First-principles data

Q: What does HSE06 give for Hf1 S1 Se7 V3 [Cm, no. 8]?
A: The density of states within about 0.4 eV of the Fermi level is 0.210 states/eV per atom, the spin polarisation near the Fermi level is 53.77 % and the largest spin moment on one atom is 1.611 μB.

Q: What does PBEsol give for Fe1 Pd4 V1 [Cmmm, no. 65] (lattice parameters set to NbFePd₄ values) (remark: doubtful)?
A: The density of states within about 0.4 eV of the Fermi level is 0.819 states/eV per atom and the largest spin moment on one atom is 2.864 μB.